Task: estimate the r2SCAN result for Sr2Ni5Ge4 [Fmmm].
Answer: Bader volume averaged over Sr sites 18.4 Å^3, Bader volume averaged over Ni sites 15.5 Å^3 and Bader volume averaged over Ge sites 18.7 Å^3

Q: What does r2SCAN give for TiFeIr4Zn2 [P4/mmm, tetragonal]?
A: The Bader volume averaged over Ti sites is 8.3 Å^3, the Bader volume averaged over Fe sites is 9.3 Å^3, the Bader volume averaged over Ir sites is 18.2 Å^3 and the Bader volume averaged over Zn sites is 9.7 Å^3.

Q: What does r2SCAN give for AgPd2Te3 [P-3m1]?
A: The Bader volume averaged over Ag sites is 21.5 Å^3, the Bader volume averaged over Pd sites is 19.2 Å^3 and the Bader volume averaged over Te sites is 28.6 Å^3.

Task: estimate the r2SCAN+U result for Mn2InPaO6 [R3].
Answer: Bader volume averaged over Mn sites 10.6 Å^3, Bader volume averaged over In sites 11.8 Å^3, Bader volume averaged over Pa sites 15.7 Å^3 and Bader volume averaged over O sites 13.6 Å^3

Q: What does r2SCAN give for GdZnSbO [P4/nmm, tetragonal]?
A: The Bader volume averaged over Gd sites is 16.5 Å^3, the Bader volume averaged over Zn sites is 15.3 Å^3, the Bader volume averaged over Sb sites is 34.3 Å^3 and the Bader volume averaged over O sites is 13.3 Å^3.

Task: estimate the r2SCAN result for Ca3Ag4Al7 [C2/m, monoclinic].
Answer: Bader volume averaged over Ca sites 14.0 Å^3, Bader volume averaged over Ag sites 29.5 Å^3 and Bader volume averaged over Al sites 17.1 Å^3

Task: estimate the r2SCAN+rVV10 result for MnSbS2Br [C2/m, monoclinic].
Answer: Bader volume averaged over Mn sites 11.7 Å^3, Bader volume averaged over Sb sites 21.5 Å^3, Bader volume averaged over S sites 24.8 Å^3 and Bader volume averaged over Br sites 31.3 Å^3

Task: estimate the r2SCAN result for Sc6OsTe2 [P-62m, hexagonal].
Answer: Bader volume averaged over Sc sites 13.7 Å^3, Bader volume averaged over Os sites 41.3 Å^3 and Bader volume averaged over Te sites 38.2 Å^3